Y5Cu2Au intermetallic [I4/mcm, #140]
functional: r²SCAN
resistivity–mean free path product along the worst axis: 40.6 ×10⁻¹⁶ Ω m²
charge-current spin polarization P_j: 3 %